DFT results

Task: estimate the r2SCAN result for VAlF₅ (Immm, #71).
Answer: net magnetic moment 0.43 μB/atom

Q: What does r2SCAN give for Sr3PdP4 (Immm)?
A: The density of states within about 0.2 eV of the Fermi level is 0.213 states/eV per atom.

Q: What does r²SCAN+D3(BJ)-ATM give for Al_Be in strontium fluoroberyllate (P2₁/c, #14) (1 in 8) (remark: doubtful: it includes the strain energy of another functional's geometry)?
A: The substitution energy is 2.74 eV.

Task: estimate the HSE06 result for Cu₄In₅Sn₃ (I4̄2m, #121).
Answer: density of states within about 0.4 eV of the Fermi level 0.299 states/eV per atom

Task: estimate the r²SCAN+D3(BJ) result for Nb substituting for W in Ta2WMoS8 (P-6m2) (1 in 4).
Answer: density of states within about 0.4 eV of the Fermi level 0.394 states/eV per atom

Task: estimate the PBEsol result for Zr_Hf in Hf₄Mn (I4/m, #87) (1 in 20).
Answer: substitution energy 0.03 eV

Task: estimate the HSE06 result for Cd₄HgS₃Te₂ (Cm, #8).
Answer: shortest distance between two atoms 2.557 Å

Task: estimate the r2SCAN result for neutral V_Al in LiAlSi (F4̄3m, #216) (48-atom cell, from the pure elements).
Answer: formation energy 2.97 eV

Task: estimate the PBEsol result for a (112̄0)-oriented surface of C40 tantalum disilicide (3.2 Å film).
Answer: surface energy 2.33 J/m2

Task: estimate the HISS result for a (010)-oriented surface of Ga₂Al₃As₄Sb (Imm2, #44) (6.1 Å film).
Answer: ionization energy 5.48 eV

As measured, bulk SnO2 (tetragonal, P42/mnm) has a band gap of 3.6 eV.
Task: estimate the HISS result for the (001) surface of SnO2 (Pnma) (11.3 Å film).
Answer: calculated smallest direct gap 4.208 eV

In experiments on BiFeO3 (R3c), the density is 8.4 g/cm³.
Task: estimate the PBEsol result for beta-bismuth ferrite (remark: not the ground state).
Answer: lattice constant a 5.534 Å, lattice constant b 7.639 Å, lattice constant c 5.373 Å, density 9.149 g/cm³, mean distance to the nearest neighbour 2.042 Å and shortest distance between two atoms 1.959 Å